Calculated properties

Q: What does G₀W₀@r2SCAN give for cubic ordered Cd$_{0.25}$Zn$_{0.75}$Se in P$\bar{4}$3m?
A: The offset of the lowest direct bandgap above the fundamental bandgap in one-shot GW before excitonic corrections is 0.00 eV.

Q: What does G₀W₀@r2SCAN give for tetragonal Sc$_{2}$Ba$_{3}$O$_{6}$ in I4/mmm?
A: The offset of the lowest direct bandgap above the fundamental bandgap in one-shot GW before excitonic corrections is 0.00 eV.

Q: What does G₀W₀@r2SCAN give for trigonal Bi$_{2}$Cs$_{3}$I$_{6}$Cl$_{3}$ in P$\bar{3}$m1?
A: The offset of the lowest direct bandgap above the fundamental bandgap in one-shot GW before excitonic corrections is 0.08 eV.

Task: estimate the G₀W₀@r2SCAN result for orthorhombic BaSiO$_{3}$ in P2$_{1}$2$_{1}$2$_{1}$.
Answer: offset of the lowest direct bandgap above the fundamental bandgap in one-shot GW before excitonic corrections 0.10 eV

Task: estimate the G₀W₀@r2SCAN result for orthorhombic RhInO$_{3}$ in Pnma.
Answer: offset of the lowest direct bandgap above the fundamental bandgap in one-shot GW before excitonic corrections 0.00 eV

Q: What does G₀W₀@r2SCAN give for orthorhombic ScZnCsS$_{3}$ in Cmcm?
A: The offset of the lowest direct bandgap above the fundamental bandgap in one-shot GW before excitonic corrections is 0.06 eV.

Task: estimate the G₀W₀@r2SCAN result for trigonal AlGeO$_{3}$ in P$\bar{3}$1m.
Answer: offset of the lowest direct bandgap above the fundamental bandgap in one-shot GW before excitonic corrections 0.00 eV

Task: estimate the G₀W₀@r2SCAN result for HfNF in P21/c.
Answer: offset of the lowest direct bandgap above the fundamental bandgap in one-shot GW before excitonic corrections 0.48 eV

Q: What does G₀W₀@r2SCAN give for monoclinic ordered ZnGe$_{0.5}$Si$_{0.5}$N$_{2}$ in P2$_{1}$?
A: The offset of the lowest direct bandgap above the fundamental bandgap in one-shot GW before excitonic corrections is 0.00 eV.

Task: estimate the G₀W₀@r2SCAN result for α-Al$_{2}$SrO$_{4}$.
Answer: offset of the lowest direct bandgap above the fundamental bandgap in one-shot GW before excitonic corrections 0.10 eV

Task: estimate the G₀W₀@r2SCAN result for cubic ordered Mg$_{0.25}$Cd$_{0.75}$Te in P$\bar{4}$3m.
Answer: offset of the lowest direct bandgap above the fundamental bandgap in one-shot GW before excitonic corrections 0.00 eV

Task: estimate the G₀W₀@r2SCAN result for Ag2InGaTe4 in I-4.
Answer: offset of the lowest direct bandgap above the fundamental bandgap in one-shot GW before excitonic corrections 0.00 eV